With r²SCAN, we obtain for the Zn3S2Te(100) surface in Imm2 (9.9 Å thick film) a surface energy per unit area of 0.38 J/m^2.
Calculations on the Ni7Zn3(010) surface in C2/m (7.2 Å thick film) with HISS (remark: doubtful: it includes the strain energy of another functional's geometry) yield a surface energy per unit area of 0.94 J/m^2.
Calculations on the RbCdGeAs2(110) surface in P-1 (12.5 Å thick film) with LDA (remark: doubtful: it includes the strain energy of another functional's geometry) yield a surface energy per unit area of 0.37 J/m^2.
Calculations on the W3Mo(100) surface in I4/mmm (4.5 Å thick film) with HSE12s (remark: doubtful: it includes the strain energy of another functional's geometry) yield a surface energy per unit area of 3.53 J/m^2.
Calculations on the Nb3Ni5Sb5(100) surface in C2 (13.8 Å thick film) with LDA (remark: doubtful: it includes the strain energy of another functional's geometry) yield a surface energy per unit area of 1.97 J/m^2.
With SevenNet-l3i5 (machine-learned potential), we obtain for the MgAg8Sn2(110) surface in C2/m (7.9 Å thick film) a surface energy per unit area of 0.76 J/m^2.
With r2SCAN+D3(BJ)-ATM, we obtain for the Ti5Ir6Zn(001) surface in Immm (6.2 Å thick film) a surface energy per unit area of 2.83 J/m^2.
Calculations on the Mg4Zn3(0001) surface in P6_3/m (11.5 Å thick film) with MACE-MPA-0 (machine-learned potential) yield a surface energy per unit area of 0.60 J/m^2.
With r2SCAN+D3(BJ), we obtain for the (100) surface of Sc2In3 in P4/m (17.7 Å film) a surface energy per unit area of 1.28 J/m^2.
With HSE06, we obtain for the Sn2HgBi2(100) surface in P4/mbm (8.6 Å thick film) (remark: doubtful: it includes the strain energy of another functional's geometry) a surface energy per unit area of 0.22 J/m^2.
With HSE06, we obtain for the trirutile NiTa2O6(001) surface (9.0 Å thick film) a surface energy per unit area of 2.24 J/m^2.
Calculations on the CdInSbSe(11-20) surface in R3m (11.2 Å thick film) with PET-OMat-S (machine-learned potential) yield a surface energy per unit area of 0.25 J/m^2.
Calculations on the (010) surface of Nb8Ge in Fmmm (9.7 Å film) with PBEsol yield a surface energy per unit area of 2.85 J/m^2.
Calculations on the (11-20) surface of Hf3O in P6322 (11.0 Å film) with HISS (remark: doubtful: it includes the strain energy of another functional's geometry) yield a surface energy per unit area of 2.79 J/m^2.
Calculations on the CsKAgSb(110) surface in Ama2 (12.8 Å thick film) with r2SCAN+D3(BJ) yield a surface energy per unit area of 0.60 J/m^2.
With r2SCAN+D3(BJ), we obtain for the Cs2CdGeTe4(100) surface in I-42m (18.0 Å thick film) a surface energy per unit area of 0.28 J/m^2.
Calculations on the Ba2Pt2Al(11-20) surface in R-3m (6.5 Å thick film) with PBEsol yield a surface energy per unit area of 0.68 J/m^2.
Calculations on the Rh2Sn(001) surface in Pnma (4.0 Å thick film) with SOGGA (remark: doubtful: it includes the strain energy of another functional's geometry) yield a surface energy per unit area of 1.97 J/m^2.
Calculations on the (100) surface of Zr2Al3 in Fdd2 (9.6 Å film) with PBEsol yield a surface energy per unit area of 1.94 J/m^2.
With MACE-MPA-0 (machine-learned potential), we obtain for the (110) surface of IrPdSi2 in Pmc21 (9.0 Å film) a surface energy per unit area of 1.39 J/m^2.
With r²SCAN, we obtain for the HfPd3(0001) surface in R-3m (11.5 Å thick film) a surface energy per unit area of 1.67 J/m^2.
With MACE-MPA-0 (machine-learned potential), we obtain for the (0001) surface of PtNi2Cu3 in R-3m (6.3 Å film) a surface energy per unit area of 1.16 J/m^2.
Calculations on the (001) surface of Pt3Cu4 in C2/m (12.2 Å film) with r²SCAN yield a surface energy per unit area of 2.04 J/m^2.
Calculations on the GaAlAsSb(010) surface in Pmc2_1 (7.2 Å thick film) with HSE06 yield a surface energy per unit area of 0.48 J/m^2.